{"compound": "4H-CSi", "system": "Cl–Ti defect pair (Cl_C–Ti_Si), 4H polytype, charge +2, spin 1/2, on the quasi-cubic site of C and the quasi-cubic site of Si, about Cs symmetry, nucleus: Si with 4 C at 1.85 to 1.94 Å, 2.67 Å from the atom with the most spin, mean of 2 alike", "method": "r2SCAN on HSE06 geometries", "Voronoi spin population of the atom [electrons]": 0.021}
{"compound": "monoclinic HfO2", "space_group": "No. 14", "system": "C–Ta defect pair (C_O–Ta_Hf), charge +2, spin 1/2, on the O site with 3 Hf at a mean 2.08 Å, about C1 symmetry, nucleus: Ta with 6 O at 1.98 to 2.19 Å and 1 C at 2.05 Å, part of the defect, 2.05 Å from the atom with the most spin", "method": "PBEsol on HSE06 geometries", "Voronoi spin population of the atom [electrons]": 0.063}